Simulation summary

Q: What does TASK give for BaSn3S4 in Pm?
A: The calculated TASK lowest direct band gap minus fundamental band gap is 0.00 eV.

Q: What does r2SCAN give for MgBe2Se3 in Cmc21 (temperature: 300, grain: 20)?
A: The phonon thermal conductivity along the c axis at 300 K from r2SCAN Boltzmann transport calculations is 21.73 W/m-K.